Within PBEsol+D3(BJ)-ATM, orthorhombic CdMg₃S₃Se (No. 25) is found to have a ΔHf of -1.21 eV atom⁻¹.
Within SevenNet-0 (machine-learned potential), trigonal LiLuS₂ (No. 164) is found to have a ΔHf of -1.82 eV atom⁻¹.
rhombohedral SrNiAuGa (No. 160) was studied in BEEF-vdW, where its ΔHf equals -0.44 eV atom⁻¹.
Within DFT-r2SCAN, tetragonal Sc₂NiIn (No. 123) is found to have a ΔHf of -0.53 eV atom⁻¹.
V3Ru (Cmcm) was studied in DFT-HSE06, where its ΔHf equals -0.42 eV atom⁻¹.
rhombohedral Mn₅Si (No. 155) was studied in RPA@PBEsol (remark: doubtful: it includes the strain energy of another functional's geometry), where its ΔHf equals -0.09 eV atom⁻¹.
Within DFT-PBEsol, tetragonal VRuCo₂ (No. 123) is found to have a ΔHf of -0.17 eV atom⁻¹.
Within DFT (LDA), Cu2PtNi (Pmmm) (remark: doubtful: it includes the strain energy of another functional's geometry) is found to have a ΔHf of -0.01 eV atom⁻¹.